Computed values

r²SCAN+D3(BJ)-ATM run on tetragonal Mo3Ge2Si4 (I4/mmm) finished: formation enthalpy = -0.37 eV/atom
r²SCAN+rVV10 run on orthorhombic YCo2AlC (Cmcm) finished: formation enthalpy = -0.38 eV/atom
PBEsol run on monoclinic In4TeS3 (Pm) finished: formation enthalpy = -0.44 eV/atom
r²SCAN run on orthorhombic Ti5SiCN3 (Imm2) finished: formation enthalpy = -1.24 eV/atom